Calculated properties

free-standing HfO2 slab (parent phase: tetragonal P42/nmc, orientation: (101), cation layers: 5), indexed with a = 3.6 Å, b = 3.6 Å, c = 5.2 Å, 2 × (O → NH) per 45 Å² on each surface | r2SCAN+rVV10 (remark: not checked against measurements) | ΔE_bulk of the parent phase relative to the m-phase (P21/c) 127.8 meV per cation